DFT results

Formula; Space group; experiment; Functional; Result
K2MgFe(CN)6; P21/c, no. 14; -; r2SCAN; "density 2.09 g cm⁻³; energy relative to competing phases 39 meV/atom; crystal binding energy relative to isolated atoms 5.51 eV per atom"
CsSi8H; P2/m, no. 10; -; r2SCAN; "density 2.77 g cm⁻³; energy relative to competing phases 24 meV/atom; crystal binding energy relative to isolated atoms 4.08 eV per atom"
Y2Ti3O9; P212121, no. 19; -; r2SCAN; "density 4.73 g cm⁻³; crystal binding energy relative to isolated atoms 6.96 eV per atom"
In4Al15BAs20; P1; -; r2SCAN+rVV10; "density 4.26 g cm⁻³; energy relative to competing phases 33 meV/atom; crystal binding energy relative to isolated atoms 3.86 eV per atom"
Ni3Sn4; C2/m, no. 12; density = 8.65 g/cm³ (298 K); r2SCAN; "density 8.71 g cm⁻³; energy relative to competing phases 7 meV/atom; crystal binding energy relative to isolated atoms 4.03 eV per atom; N(E_F) 0.39 per eV per atom"
Sc3ZrN4; Cmmm, no. 65; -; r2SCAN; "density 5.07 g cm⁻³; energy relative to competing phases -3 meV/atom; N(E_F) 0.15 per eV per atom"
Pt7I2Br12; Cmce; -; r2SCAN; "density 6.34 g cm⁻³; energy relative to competing phases 41 meV/atom; crystal binding energy relative to isolated atoms 3.05 eV per atom"
Nb4Ga2C; Fd-3m, no. 227; -; r2SCAN; "density 8.18 g cm⁻³; energy relative to competing phases 54 meV/atom; crystal binding energy relative to isolated atoms 6.06 eV per atom; N(E_F) 0.32 per eV per atom"
BaBi3; Pm-3m, no. 221; -; r2SCAN+rVV10; "density 9.52 g cm⁻³; energy relative to competing phases 47 meV/atom; crystal binding energy relative to isolated atoms 3.03 eV per atom; N(E_F) 0.51 per eV per atom"
Nb6GeSb; Pm-3; -; r2SCAN; "density 8.79 g cm⁻³; energy relative to competing phases 40 meV/atom; crystal binding energy relative to isolated atoms 5.96 eV per atom; N(E_F) 1.23 per eV per atom"
Cs3NiO3; P21/c, no. 14; -; r2SCAN+U; "density 5.07 g cm⁻³; energy relative to competing phases 12 meV/atom"
Ag3IO6; C2/m, no. 12; -; r2SCAN; "density 6.41 g cm⁻³; energy relative to competing phases 62 meV/atom; crystal binding energy relative to isolated atoms 2.87 eV per atom; N(E_F) 0.30 per eV per atom"
BP3O6N2; P1; -; r2SCAN; "density 2.74 g cm⁻³; energy relative to competing phases 13 meV/atom; crystal binding energy relative to isolated atoms 5.45 eV per atom"
TaNbO3F3; R3m, no. 160; -; r2SCAN; "density 5.04 g cm⁻³; energy relative to competing phases 20 meV/atom; crystal binding energy relative to isolated atoms 6.39 eV per atom; N(E_F) 0.23 per eV per atom"
Dy4Mg2ZrGeO12; P-1, no. 2; -; r2SCAN+rVV10; "density 7.64 g cm⁻³; energy relative to competing phases 22 meV/atom"
TaNb3S8; P-6m2; -; vdW-DF-cx; "density 5.16 g cm⁻³; energy relative to competing phases 17 meV/atom; N(E_F) 0.91 per eV per atom"
tin dioxide; C2/m, no. 12; "SnO2 (P42/mnm): cohesive energy = 4.76 eV per atom (heats of formation); SnO2 (tetragonal, P42/mnm): density = 6.85 g/cm³ (298 K)"; r2SCAN; "density 6.74 g cm⁻³; energy relative to competing phases 29 meV/atom; crystal binding energy relative to isolated atoms 4.82 eV per atom"
Cu; Fm-3m; density = 8.9 g/cm³ (fcc), cohesive energy = 3.5 eV per atom (0 K); r2SCAN; "density 9.23 g cm⁻³; energy relative to competing phases 0 meV/atom; crystal binding energy relative to isolated atoms 3.89 eV per atom; N(E_F) 0.28 per eV per atom"
NiCuSi4; P4/mmm, no. 123; -; PBEsol; "density 4.68 g cm⁻³; energy relative to competing phases 101 meV/atom; N(E_F) 0.36 per eV per atom"
GaVO4; C2/m; -; r2SCAN+U; "density 4.52 g cm⁻³; energy relative to competing phases 22 meV/atom"
Ta2NiSe6; P-3m1, no. 164; -; r2SCAN+rVV10; "density 7.81 g cm⁻³; energy relative to competing phases 35 meV/atom; crystal binding energy relative to isolated atoms 4.93 eV per atom; N(E_F) 0.45 per eV per atom"
YTc2; Pnma, no. 62; -; r2SCAN; "density 8.52 g cm⁻³; energy relative to competing phases 32 meV/atom; crystal binding energy relative to isolated atoms 5.69 eV per atom; N(E_F) 0.96 per eV per atom"
KMgAsO4; P63, no. 173; -; r2SCAN; "density 2.99 g cm⁻³; energy relative to competing phases 27 meV/atom; crystal binding energy relative to isolated atoms 4.53 eV per atom"
Zn4CoFe2GaSn4N12; C2, no. 5; -; r2SCAN; "density 6.23 g cm⁻³; energy relative to competing phases 86 meV/atom; crystal binding energy relative to isolated atoms 3.93 eV per atom"
Cs3Ge; I-43m, no. 217; -; r2SCAN; "density 2.02 g cm⁻³; energy relative to competing phases 110 meV/atom; crystal binding energy relative to isolated atoms 1.53 eV per atom; N(E_F) 0.55 per eV per atom"
LiIn3AlGeSb3; Cm, no. 8; -; r2SCAN; "density 5.17 g cm⁻³; energy relative to competing phases 28 meV/atom; crystal binding energy relative to isolated atoms 2.91 eV per atom"
CuPdO2; P42/mmc; -; r2SCAN+U; density 7.19 g cm⁻³
V7S13; R3, no. 146; -; r2SCAN; "density 3.62 g cm⁻³; energy relative to competing phases 35 meV/atom; crystal binding energy relative to isolated atoms 4.62 eV per atom"
ordered HfTe0.75Se0.75S0.5; P3m1, no. 156; -; r2SCAN; "density 6.79 g cm⁻³; energy relative to competing phases 16 meV/atom"
Sc3Zr4Tc16Zn; P3m1, no. 156; -; r2SCAN; "density 8.91 g cm⁻³; energy relative to competing phases 48 meV/atom; crystal binding energy relative to isolated atoms 5.96 eV per atom; N(E_F) 0.91 per eV per atom"
MoTeO2F6; Cm, no. 8; -; r2SCAN+rVV10; "density 4.07 g cm⁻³; energy relative to competing phases 29 meV/atom; crystal binding energy relative to isolated atoms 4.28 eV per atom"
Tl2La4Ag4Te9; C2/m, no. 12; -; r2SCAN; "density 6.65 g cm⁻³; energy relative to competing phases 0 meV/atom; crystal binding energy relative to isolated atoms 3.83 eV per atom"